Compound; Space group; System; Functional; Lowest q = 0 optical phonon frequency ν_opt (minus sign if imaginary) [cm⁻¹]
rhombohedral Bi2Te3; R-3m; uniaxial strain ∥ [1-100]: -3.6%; DFT (LDA); 42.59